DFT results

Σ9(221)[1-10] STGB in CsCl-type NiAl with Mo substituted for Ni, 4.06 solute atoms per nm² | LAK + Landauer transport (remark: the same calculation in r2SCAN missed its lab check on pure metals' clean boundaries; a lower structure may exist; may not be converged) | increase in resistance-area product over the clean boundary 0.26 fΩ m² | RA 1.44 fΩ m² | mean electron reflection probability 60.4 % | area-normalised Landauer conductance, G/A 0.4192 ×10¹⁵ S/m²